Computed values

At the mBEEF level, an indium substitutional on palladium in orthorhombic BPd2 (space group Pnnm) (1 of 16 replaced) shows a D(E) averaged from about 0.4 eV below to about 0.4 eV above EF of 0.228 states/eV per atom.
At the HSE06 hybrid DFT level, a neutral missing indium atom in tetragonal InNbPt6 (space group P4/mmm) (simulation box of 32 atoms) shows a D(E) averaged from about 0.4 eV below to about 0.4 eV above EF of 0.379 states/eV per atom.